First-principles data

GeMe4 adsorbed on α-cristobalite SiO2(101) with 4.9 single silanols per nm² (molecularly adsorbed at 0.61 per nm²) was studied in RPBE-D3//r2SCAN+rVV10 (remark: the same calculation in r2SCAN+rVV10 missed its lab check), where its energy of adsorption, negative when adsorption is favorable equals -0.43 eV.